Computed values

At the r2SCAN+rVV10 level, Hg3Ga4Se9 (C2) shows a ΔEf of -0.54 eV per atom.
At the r2SCANh level, Ag2MnS2 (Cc) shows a ΔEf of -0.55 eV per atom.
According to r2SCAN, the Sc-Cu compound ScCu₂ (No. 139) has a ΔEf of -0.24 eV per atom.
According to r2SCAN+U, the strontium iron ruthenium oxide Sr₂FeRuO₆ (No. 123) has a ΔEf of -2.24 eV per atom.
At the r2SCAN+rVV10 level, LiInGe₂P₄ (No. 82) shows a ΔEf of -0.27 eV per atom.
At the PBE level, the Li-La-Mg-Al compound Li₄LaMg₄Al₄ (No. 139) shows a ΔEf of -0.15 eV per atom.
At the r2SCAN level, the calcium platinum boride Ca₂Pt₉B₆ (No. 191) shows a ΔEf of -0.47 eV per atom.
At the r2SCAN level, RbInH2 (I41/amd) shows a ΔEf of -0.21 eV per atom.
At the vdW-DF3-opt2 level, KPdO (Cmme) shows a ΔEf of -0.78 eV per atom.
At the PBE level, the nickel manganese oxide NiMnO₂ (No. 166) shows a ΔEf of -0.98 eV per atom.
According to r2SCAN+rVV10, Pt₄Se₃Cl₂ (No. 47) has a ΔEf of -0.43 eV per atom.
At the r2SCAN level, the copper cadmium iron oxide Cu₃CdFe₄O₁₂ (No. 204) shows a ΔEf of -1.21 eV per atom.
At the r2SCAN level, the lanthanum thorium iron antimonide LaTh₂FeSb₆ (No. 5) shows a ΔEf of -0.82 eV per atom.
At the r2SCAN level, the calcium silver fluoride CaAg₂F₈ (No. 97) shows a ΔEf of -2.04 eV per atom.
At the r2SCAN level, the Na-Tl-Bi compound Na₅Tl₂Bi (No. 160) shows a ΔEf of -0.29 eV per atom.
At the r2SCAN level, the tin antimonide SnSb₂ (No. 164) shows a ΔEf of 0.06 eV per atom.
At the PBE level, SnS (Immm) shows a ΔEf of -0.26 eV per atom. As measured, SnS (Pnma) has a formation enthalpy of -23 kcal/mol.
At the r2SCAN level, ThPb (Amm2) shows a ΔEf of -0.41 eV per atom.
According to r2SCAN, the cesium indium aluminum hydride Cs₂InAlH₆ (No. 225) has a ΔEf of -0.17 eV per atom.
At the HSE06 level, the cesium strontium fluoride Cs₂SrF₄ (No. 139) shows a ΔEf of -3.28 eV per atom.
According to r2SCAN+rVV10, NbKr₂Br₅ (No. 2) (non-spin-polarized) has a ΔEf of -0.78 eV per atom.
At the r2SCAN level, the nickel niobium sulfide NiNb₄S₈ (No. 194) shows a ΔEf of -1.20 eV per atom.
According to PBE, CrSF (Imma) has a ΔEf of -1.34 eV per atom.
According to r2SCAN, the manganese cobalt palladium nitride Mn₂CoPdN (No. 123) has a ΔEf of -0.39 eV per atom.
At the r2SCAN level, Cd2SiO4 (Fddd) shows a ΔEf of -2.07 eV per atom.
At the HSE06 level, trisodium niobate (No. 12) shows a ΔEf of -2.28 eV per atom.
At the r2SCAN level, the sodium silver iodide Na₂AgI₄ (No. 12) shows a ΔEf of -0.90 eV per atom.
According to r2SCAN, ScCoPb (P63/mmc) has a ΔEf of -0.18 eV per atom.
At the r2SCAN level, Gd6FeTe2 (P-62m) shows a ΔEf of -0.70 eV per atom.
At the r2SCAN level, the potassium iridium telluride KIrTe₂ (No. 166) shows a ΔEf of -0.63 eV per atom.
According to r2SCAN, the vanadium chromium germanide VCr₂Ge (No. 131) has a ΔEf of -0.13 eV per atom.
According to r2SCAN, the lithium technetium oxide Li₂TcO₃ (No. 12) has a ΔEf of -2.02 eV per atom.